First-principles data

crystal, system, functional, remark, result
aluminium nitride, "Hg_Al defect, charge 0, spin 1/2, about C3v symmetry, nucleus: Al with 4 N at 1.89 to 1.90 Å, 2.78 Å from the atom with the most spin", r2SCAN on HSE06 geometries, the isotropic part lacks core polarization, isotropic ²⁷Al hyperfine coupling a 3.32 MHz; axial ²⁷Al hyperfine coupling b (A∥ = a + 2b) 0.31 MHz
Zn ad-cluster of 3 atoms on Mo(110), lowest in energy among the heaped or upright isomers, r2SCAN+rVV10, -, shortest Zn-Zn distance within the cluster 2.50 Å; shortest distance to a surface Mo atom 2.58 Å; net Bader charge on the cluster -0.23 e; net Hirshfeld spin moment on the cluster 0.0 μB; adhesion energy against the free cluster frozen in this shape (positive if bound) 4.47 eV
reaction Al(CH3CH(CH2)CH3)I2* → AlI2* + CH3CH(CH2)CH3* on Al/Cu-terminated θ-CuAl2(101), -, RPBE//rev-vdW-DF2, this method puts whole depositions too far uphill, reaction energy (each species adsorbed separately) 0.12 eV
β-gallium sesquioxide, "Zn_Ga-Al_Ga, charge +1, spin 1, on the Ga site with 4 O at a mean 1.84 Å and the Ga site with 6 O at a mean 2.00 Å, about C1 symmetry, nucleus: O with 1 Ga at 1.92 Å, 1 Al at 1.97 Å and 1 Zn at 2.02 Å, with the most spin", HSE06 hybrid DFT, -, net p spin on the atom (in its PAW sphere) 0.598 electrons